1. cubic SrZrO<sub>3</sub> (110)/Sb<sub>2</sub>Se<sub>3</sub> (100) interface: r2SCAN+rVV10 with HSE06 band edges barrier height for holes going from the film to the substrate -1.43 eV, barrier height for electrons going from the substrate to the film 2.08 eV
2. CaF<sub>2</sub> (111)/NdSF (001) interface: r2SCAN+rVV10 with HSE06 band edges (remark: 4f levels left out) barrier height for holes going from the film to the substrate -4.12 eV, barrier height for electrons going from the substrate to the film 3.32 eV